formula & space group & case & functional & result \\
\hline
Cd2Zn2S3Se & R3m & - & GW (G0W0@PBE) & calculated energy gap 2.11 eV \\
RaMgPH & P3m1 & +1% (0001) biaxial strain & HSEsol & average volume per atom 22.1 Å³/atom \\
Mg$_{2}$NiCu & P4/mmm & - & DFT-PBEsol & lowest q = 0 optical phonon frequency ν$_{opt}$ (minus sign if imaginary) 122.7 cm⁻¹; ρ$_{ph}$(300 K) in the ab plane 5.655 μΩ-cm; phonon-limited resistivity along the c axis at 300 K 6.246 μΩ-cm; λ 0.225; electron MFP at 300 K 15.72 nm \\
Sc2HfN3 & Immm & - & DFT-PBEsol & ΔH$_{f}$ -2.10 eV atom⁻¹ \\